First-principles data

## tetragonal Al1 B1 Ga2 N4 [P-42m], +0.75% (001) biaxial strain
DFT (r2SCAN) results
total energy per atom referenced to zero strain: 1.161 meV per atom
avg. in-plane stress (+ = tension): 2.764 GPa

## trigonal Mo2 Se2 Te4 W1 [P3m1], -1% (0001) biaxial strain
rVV10 results
total energy per atom referenced to zero strain: 2.484 meV per atom
avg. in-plane stress (+ = tension): -1.593 GPa

## monoclinic CdN6 (cadmium nitride) [C2], under uniaxial strain of -2.4% in the [100] direction
DFT-PBEsol results
total energy per atom referenced to zero strain: 0.762 meV per atom
uniaxial stress σ (positive in tension): -0.685 GPa

## rhombohedral FrKF2 (francium potassium fluoride) [R-3m], -2.4% (0001) biaxial strain
DFT-PBEsol results
total energy per atom referenced to zero strain: 3.845 meV per atom
avg. in-plane stress (+ = tension): -1.131 GPa

## rhombohedral intermetallic Ti3Mo2 [R-3m], -1% (0001) biaxial strain
EAM (force field) results
total energy per atom referenced to zero strain: 3.396 meV per atom
avg. in-plane stress (+ = tension): -3.247 GPa

## monoclinic Al1 As3 Ga3 N1 [Pm], -0.5% (001) biaxial strain
MACE-MPA-0+D3(BJ) (machine-learned potential) results
total energy per atom referenced to zero strain: 0.380 meV per atom
avg. in-plane stress (+ = tension): -0.644 GPa

## B3 BeTe, shear strain of +3.38% between the [110] and [001] directions
GFN1-xTB (tight binding) results
total energy per atom referenced to zero strain: 5.699 meV per atom
shear stress σ_s: 2.525 GPa

## cubic BP, under uniaxial strain of -2.4% in the [001] direction
DFT (r2SCAN) results
total energy per atom referenced to zero strain: 7.089 meV per atom
uniaxial stress σ (positive in tension): -8.052 GPa

## monoclinic Mg4 S1 Te3 [Cm], -2% (001) biaxial strain
DFT-PBEsol results
total energy per atom referenced to zero strain: 3.574 meV per atom
avg. in-plane stress (+ = tension): -0.955 GPa

## tetragonal Al2 Se4 Te1 [I4/m], +2% (001) biaxial strain
PET-MAD-S 1.6 (machine-learned potential) results
total energy per atom referenced to zero strain: 2.495 meV per atom
avg. in-plane stress (+ = tension): 0.700 GPa

## tetragonal Sc2GaAlN4 (scandium gallium aluminum nitride) [I-4], +1.6% (001) biaxial strain
DFT (r2SCAN) results
total energy per atom referenced to zero strain: 2.315 meV per atom
avg. in-plane stress (+ = tension): 1.806 GPa

## perovskite BiInO3 [Pna21], +2.4% (001) biaxial strain
SevenNet-l3i5 (machine-learned potential) results
total energy per atom referenced to zero strain: 9.058 meV per atom
avg. in-plane stress (+ = tension): 4.136 GPa

## tetragonal InGaAl2N4 (indium gallium aluminum nitride) [P-42m], +1% (001) biaxial strain
PET-OMat-S (machine-learned potential) results
total energy per atom referenced to zero strain: 1.761 meV per atom
avg. in-plane stress (+ = tension): 2.307 GPa

## 3R-MoSe2, under uniaxial strain of -2.4% in the [0001] direction
r2SCAN+D3(BJ) results
total energy per atom referenced to zero strain: 2.197 meV per atom
uniaxial stress σ (positive in tension): -1.338 GPa

## tetragonal intermetallic Nb5In [P4/mmm], +3.6% biaxial strain in (001), no Poisson relaxation
PET-OMat-S (machine-learned potential) results
total energy per atom referenced to zero strain: 45.57 meV per atom
avg. in-plane stress (+ = tension): 9.884 GPa

## tetragonal K2SrSnS4 (potassium strontium tin sulfide) [I-42m], -1.5% (001) biaxial strain
r2SCAN+D3(BJ) results
total energy per atom referenced to zero strain: 2.222 meV per atom
avg. in-plane stress (+ = tension): -0.930 GPa

## tetragonal Ge3 O8 Si1 [P-4], +2.4% (001) biaxial strain
DFT (LDA) results
total energy per atom referenced to zero strain: 1.331 meV per atom
avg. in-plane stress (+ = tension): 0.603 GPa

## rhombohedral Cd1 Se1 Te4 Zn4 [R3m], -2.4% (10-10) biaxial strain
DFT-PBEsol results
total energy per atom referenced to zero strain: 9.088 meV per atom
avg. in-plane stress (+ = tension): -2.206 GPa

## tetragonal As1 B2 P1 [P-4m2], shear strain of +3% between the [100] and [001] directions
DFT (r2SCAN) results
total energy per atom referenced to zero strain: 6.218 meV per atom
shear stress σ_s: 5.257 GPa

## monoclinic ZnN6 (zinc nitride) [P21/c], [010] axis strained by +1.5%, remaining dimensions unchanged
r2SCAN+D3(BJ)-ATM results
total energy per atom referenced to zero strain: 0.280 meV per atom
uniaxial stress σ (positive in tension): 0.430 GPa

## trigonal Cd7 Mg1 S1 Se7 [P3m1], -1% (0001) biaxial strain
r2SCAN+SOC results
total energy per atom referenced to zero strain: 1.485 meV per atom
avg. in-plane stress (+ = tension): -0.853 GPa

## Pb2CdSnSe4 [R3m], +0.8% uniaxial strain along [0001]
MACE-MPA-0 (machine-learned potential) results
total energy per atom referenced to zero strain: 0.224 meV per atom
uniaxial stress σ (positive in tension): 0.326 GPa

## L12 MnNi3, +0.8% (001) biaxial strain
MACE-MPA-0 (machine-learned potential) results
total energy per atom referenced to zero strain: 1.269 meV per atom
avg. in-plane stress (+ = tension): 2.181 GPa

## orthorhombic KBa2BiO5 (potassium barium bismuth oxide) [Immm], -1% (010) biaxial strain
MACE-MPA-0 (machine-learned potential) results
total energy per atom referenced to zero strain: 1.835 meV per atom
avg. in-plane stress (+ = tension): -1.498 GPa

## wurtzite ZnSe, under uniaxial strain of +0.5% in the [11-20] direction
rMS-RPBEl results
total energy per atom referenced to zero strain: 0.193 meV per atom
uniaxial stress σ (positive in tension): 0.374 GPa

## zinc-blende ZnS [F-43m], -0.5% (111) biaxial strain
PET-OMat-S (machine-learned potential) results
total energy per atom referenced to zero strain: 0.473 meV per atom
avg. in-plane stress (+ = tension): -0.755 GPa

## Cs2Rb2BeAsP [R3m], +0.75% biaxial strain in the (0001) plane
DFT (r2SCAN) results
total energy per atom referenced to zero strain: 0.451 meV per atom
avg. in-plane stress (+ = tension): 0.239 GPa

## tetragonal intermetallic NiPtCu8 [P4/m], +0.8% (001) biaxial strain
EAM (force field) results
total energy per atom referenced to zero strain: 0.643 meV per atom
avg. in-plane stress (+ = tension): 1.080 GPa

## tetragonal ScTaO4 (scandium tantalum oxide) [I-4m2], under uniaxial strain of -0.75% in the [001] direction
OFR2 results
total energy per atom referenced to zero strain: 0.371 meV per atom
uniaxial stress σ (positive in tension): -0.975 GPa

## tetragonal CsCaP (cesium calcium phosphide) [P4/nmm], +0.5% (001) biaxial strain
PET-OMat-S (machine-learned potential) results
total energy per atom referenced to zero strain: 0.245 meV per atom
avg. in-plane stress (+ = tension): 0.216 GPa

## In2AlGaP3As [Cm], -1% biaxial strain in the (010) plane
DFT-PBEsol results
total energy per atom referenced to zero strain: 2.109 meV per atom
avg. in-plane stress (+ = tension): -1.457 GPa

## TiSnO4 [I-4m2], +3% biaxial strain in the (001) plane
DFT (LDA) results
total energy per atom referenced to zero strain: 16.85 meV per atom
avg. in-plane stress (+ = tension): 7.366 GPa